Simulation summary

crystal; space group; theory; bulk elastic modulus [GPa]
B2 CdSr; -; r²SCAN; 27
orthorhombic AuCaMg; #62; r²SCAN; 54
Au5GaSb; P4/mmm; r²SCAN; 109
VPt12Zn3; P4/mmm; r²SCAN; 241
tetragonal AgBiOS; #129; r²SCAN; 86
monoclinic GdHOSe; #11; r²SCAN; 64
tetragonal AlLaY2; #123; r²SCAN; 42
Ti3TaC; C2/m; r²SCAN; 162
monoclinic Ca2FeNbO6; #14; r2SCAN+U; 175
rhombohedral Bi2GeSe4; #166; r2SCAN+rVV10; 38
monoclinic N6NbSc2Zr3; #12; r²SCAN; 254
hexagonal BaGe2Ir3; #191; r²SCAN; 164